- H-covered Si(001)-2×1 with rebonded SB steps, reaction SnH4(g) + H* → SnH3* + H2(g) (exchange with a surface group; the two bonds swap partners) at a surface Si atom that is rebonded to a step, 4.73 nm² cell: r²SCAN+rVV10 R(Sn-Si) in the transition-state geometry, new bond 3.61 Å, transition-state interatomic distance of the H–H bond made in the reaction 0.80 Å, TS bond length of the Sn–H bond that is cleaved 2.38 Å, TS bond length of the Si–H bond that is cleaved 2.37 Å, lower bound on the imaginary vibrational wavenumber of the transition state 291 1/cm